First-principles data

We ran r2SCAN on rhombohedral Laves phase Sm$_{2}$Rh$_{3}$Ga and found that its heat of formation is -0.88 eV atom⁻¹.

When monoclinic Ba$_{2}$Cr$_{3}$CoAs$_{4}$ (space group C2/m, no. 12) is calculated with r2SCAN, the heat of formation is -0.61 eV atom⁻¹.

We ran r2SCAN on orthorhombic LiGaSiO$_{4}$ (space group C222$_{1}$, no. 20) and found that its heat of formation is -2.57 eV atom⁻¹.

We ran r2SCAN on monoclinic Rb$_{2}$LiInF$_{6}$ (space group C2/c, no. 15) and found that its heat of formation is -2.96 eV atom⁻¹.

We ran r2SCAN on KZn2I5 (space group #5) and found that its heat of formation is -0.93 eV atom⁻¹.

When rhombohedral Tl$_{3}$PbSBr$_{3}$ (space group R3m, no. 160) is calculated with optB88-vdW, the heat of formation is -0.74 eV atom⁻¹.

We ran r2SCAN+U on Sr2CrOsO6 (space group Fm-3m) and found that its heat of formation is -2.47 eV atom⁻¹.

When ThNiSi2 (space group Cmcm) is calculated with r2SCAN, the heat of formation is -0.86 eV atom⁻¹.

We ran r2SCAN on Cs3Cu2O5 (space group C2/m) and found that its heat of formation is -1.07 eV atom⁻¹.

We ran r2SCAN on NaGe2N3 (space group C2/c) and found that its heat of formation is -0.28 eV atom⁻¹.

When tetragonal CdNiF$_{4}$ (space group P$\bar{4}$2$_{1}$m, no. 113) is calculated with r2SCAN+U, the heat of formation is -2.37 eV atom⁻¹.

We ran r2SCAN+U on monoclinic MgCrO$_{2}$ (space group P2/c, no. 13) and found that its heat of formation is -2.40 eV atom⁻¹.

When tetragonal Ta$_{4}$ReNiC$_{4}$ (space group P4/nmm, no. 129) is calculated with r2SCAN, the heat of formation is -0.51 eV atom⁻¹.

When monoclinic Na$_{3}$ZnO(PO$_{4}$) (space group P2$_{1}$/c, no. 14) is calculated with r2SCAN, the heat of formation is -2.18 eV atom⁻¹.

We ran r2SCAN on Li3NiH5 (space group P4/mmm) and found that its heat of formation is -0.35 eV atom⁻¹.

We ran PBE on monoclinic K$_{4}$LiIO$_{6}$ (space group C2/m, no. 12) and found that its heat of formation is -1.25 eV atom⁻¹.

We ran r2SCAN on tetragonal AgInF$_{4}$ (space group I4$_{1}$/a, no. 88) and found that its heat of formation is -2.22 eV atom⁻¹.

We ran r2SCAN+U on tavorite-type Fe(SO$_{4}$)(OH) and found that its heat of formation is -1.54 eV atom⁻¹.

When hexagonal Ir$_{3}$HgB$_{2}$ (space group P6/mmm, no. 191) is calculated with r2SCAN, the heat of formation is -0.01 eV atom⁻¹.

We ran PBE on Cu2S3 (space group P-1) and found that its heat of formation is -0.13 eV atom⁻¹.

When hexagonal RaTiO$_{3}$ (space group P6$_{3}$mc, no. 186) is calculated with r2SCAN, the heat of formation is -3.21 eV atom⁻¹.

When rhombohedral CoO(OH) (space group R3m, no. 160) is calculated with PBEsol, the heat of formation is -1.14 eV atom⁻¹.

We ran PBE on orthorhombic BaZn (space group Cmcm, no. 63) and found that its heat of formation is -0.18 eV atom⁻¹.

When monoclinic MoSb$_{2}$O$_{6}$ (space group Pc, no. 7) (without spin polarization) is calculated with r2SCANh, the heat of formation is -1.70 eV atom⁻¹.

We ran r2SCAN+rVV10 on Hf2CCl2 (space group P-3m1) and found that its heat of formation is -1.73 eV atom⁻¹.

We ran r2SCAN on InAlO3 (space group R3m) and found that its heat of formation is -2.54 eV atom⁻¹.

We ran r2SCAN on La3In (space group Pmmn) and found that its heat of formation is -0.37 eV atom⁻¹.

We ran r2SCAN on tetragonal LaHf$_{3}$N$_{4}$ (space group P4/nmm, no. 129) (without spin polarization) and found that its heat of formation is -1.52 eV atom⁻¹.

When orthorhombic Tl$_{2}$CuCoCl$_{6}$ (space group Cmc2$_{1}$, no. 36) is calculated with r2SCAN+U+rVV10, the heat of formation is -0.99 eV atom⁻¹.

We ran r2SCAN on SrCuScS3 (space group Cmcm) and found that its heat of formation is -1.86 eV atom⁻¹.

When trigonal LuCuP$_{2}$Se$_{6}$ (space group P$\bar{3}$1c, no. 163) is calculated with r2SCAN+rVV10, the heat of formation is -0.61 eV atom⁻¹.

When orthorhombic Li$_{2}$VCl$_{4}$ (space group Imma, no. 74) is calculated with r2SCAN, the heat of formation is -1.92 eV atom⁻¹.